First-principles data

According to rev-vdW-DF2, the reaction Ir(hfac)(CO)2* + H* → Ir(CO)2* + Hhfac* on Ir(211) (Hhfac: hexafluoroacetylacetone (enol), hfac: hexafluoroacetylacetonate) (remark: this method missed its lab check; the path may rise further; only an estimate, as no saddle converged) has a barrier height from the separately adsorbed reactants of 1.29 eV.
At the RPBE//rev-vdW-DF2 level, the elementary step Rh(CH₂CHCH₂)₃* + H* ⟶ Rh(CH₂CHCH₂)₂* + CH₃CHCH₂* on H-precovered Rh(211) at 11.2 H per nm² (periodic surface cell of 1.78 square nanometres) (remark: a lower path, on which other bonds change too, may exist; the barrier may be too low, as DFT didn't follow the whole path) shows a barrier height from the separately adsorbed reactants of 0.71 eV.